First-principles data

Crystal & Space group & Functional & Remark & Result \\
\hline
Rb4SeSO6 & P3m1 & r2SCAN meta-GGA & - & maximum zone-centre phonon frequency ω_max of the modelled cell 954.9 cm-1 \\
CsLiCdSe2 & I-4m2 & HSE06 hybrid DFT & doubtful: two programs disagree under PBEsol & maximum zone-centre phonon frequency ω_max of the modelled cell 325.7 cm-1 \\
CdGeI4 & P2/m & rVV10 & - & maximum zone-centre phonon frequency ω_max of the modelled cell 153.1 cm-1; mixing enthalpy with respect to R-3m GeI2 and R-3m CdI2 3.857 meV/atom \\
Cd6Te5Se & Cm & HSE06 hybrid DFT & - & maximum zone-centre phonon frequency ω_max of the modelled cell 171.8 cm-1; mixing enthalpy with respect to R3m CdSe and R3m CdTe 8.407 meV/atom \\
Sn3Te2I2 & C2/m & PET-OMAD-S (machine-learned potential) & - & maximum zone-centre phonon frequency ω_max of the modelled cell 133.6 cm-1 \\
ordered Mg0.6Cd0.2Hg0.2Se0.2Te0.8 & Cm & HSE06 hybrid DFT & - & maximum zone-centre phonon frequency ω_max of the modelled cell 278.6 cm-1; mixing enthalpy with respect to Imm2 Cd4HgSeTe4 and Imm2 Mg4HgSeTe4 -3.362 meV/atom \\
LiAg5In2Al4Se12 & I-4 & HSE06 hybrid DFT & - & maximum zone-centre phonon frequency ω_max of the modelled cell 382.2 cm-1; mixing enthalpy with respect to I-4 Ag3InAl2Se6 and I-4 Li3InAl2Se6 -0.858 meV/atom \\
CsO4I & I41/amd & DFT-LDA & - & maximum zone-centre phonon frequency ω_max of the modelled cell 802.6 cm-1 \\
In2SSe2 & Cm & r2SCAN meta-GGA & - & maximum zone-centre phonon frequency ω_max of the modelled cell 344.9 cm-1 \\
ordered In1.5Ga0.5SSe2 & Cm & GGA-PBEsol & - & maximum zone-centre phonon frequency ω_max of the modelled cell 364.1 cm-1; mixing enthalpy with respect to I41md In2SSe2 and I41md Ga2SSe2 -0.503 meV/atom; direction-averaged hole mass mh (harmonic mean) 0.396 m_e \\
CaZn2AlGa & F222 & PET-OMAD-S (machine-learned potential) & - & maximum zone-centre phonon frequency ω_max of the modelled cell 272.2 cm-1; mixing enthalpy with respect to I4/mmm CaZn2Al2 and I4/mmm CaZn2Ga2 -3.780 meV/atom \\
ordered Hg0.25Cd0.75S0.25Te0.75 & Amm2 & r2SCAN meta-GGA & - & maximum zone-centre phonon frequency ω_max of the modelled cell 247.3 cm-1 \\
KNaTeCl6 & P312 & r2SCAN meta-GGA & - & maximum zone-centre phonon frequency ω_max of the modelled cell 277.9 cm-1 \\
Ga4In2N2SbAs3 & P1 & r2SCAN meta-GGA & - & maximum zone-centre phonon frequency ω_max of the modelled cell 600.0 cm-1; mixing enthalpy with respect to Imm2 Ga2InNSb2 and Imm2 Ga2InNAs2 15.12 meV/atom \\
CdTe & P42/mnm & r2SCAN meta-GGA & - & maximum zone-centre phonon frequency ω_max of the modelled cell 154.4 cm-1 \\
LuFeO3 & R-3c & PET-OMat-S (machine-learned potential) & - & maximum zone-centre phonon frequency ω_max of the modelled cell 648.0 cm-1 \\